Formula  Space group  System  Method  Computed bandgap [eV]
BaSrAu2As2  P-3m1  1 + 1 superlattice  AM05  0.0
MnPt4Ni3  I4/mmm  -  r2SCAN meta-GGA  0.0
Ca2Ir3Pb  R-3m  -  r2SCAN meta-GGA  0.0
AuSn4Sb  R-3m  -  r2SCAN meta-GGA  0.0